formula & case & functional & remark & E(0/-1) − E$_v$, m-HfO$_2$ [eV] & E(-1/-2) − E$_v$, m-HfO$_2$ [eV] \\
\hline
an O vacancy near the interface of monoclinic HfO2(001) on amorphous SiO2 & 1.5 Å into the monoclinic HfO2 from interface 1, at a site bonded to 3 Hf & r2SCAN & one site in one model; one charge is only metastable; the same calculation in HSE06 missed its lab check & 4.62 & 5.03 \\